Simulation summary

r²SCAN+rVV10 gives CoAl(110) on top of Ta-terminated Ta2N(10−11) a contact angle (CA) of 51 degrees.
r²SCAN+rVV10 gives Sb(0001) on top of tetragonal zirconia-type ZrO2(001) (remark: this method failed a lab check: a work of adhesion's change between two substrates) a contact angle (CA) of 45 degrees.
r²SCAN+rVV10 gives TiN(001) on TaSi2(0001) (C40 structure) a contact angle (CA) of 44 degrees.
r²SCAN+rVV10 predicts that Cr(110) on top of Nb-terminated Nb2AlC(0001) has a contact angle (CA) of 53 degrees.
r²SCAN+rVV10 gives Cd(0001) on top of HfSiO4(101) (remark: this method failed a lab check: a work of adhesion's change between two substrates) a contact angle (CA) of 57 degrees.
r²SCAN+rVV10 predicts that Sb(0001) on top of tetragonal zirconia-type HfO2(001) (remark: this method failed a lab check: a work of adhesion's change between two substrates) has a contact angle (CA) of 45 degrees.
r²SCAN+rVV10 predicts that Al(111) on top of ε-TaN-type TaN(11−20) (remark: this method failed its lab check) has a contact angle (CA) of 40 degrees.